Computed values

Crystal; System; Functional; Remark; Nearest surface Ni distance from adsorbate Si [Å]; Nearest surface Ni distance from adsorbate H [Å]; Longest Si-H bond length in the adsorbate [Å]; d(Si–Cl) in the adsorbate [Å]
SiH3Cl adsorbed on Ni-terminated δ-Ni2Si(100) (axes b < a < c) precovered with 22.9 Ni per nm²; in-plane cell area 1.05 nm²; rev-vdW-DF2; "an adsorbed state may be short-lived; it may split as it lands"; 2.27; 1.50; 1.88; 2.12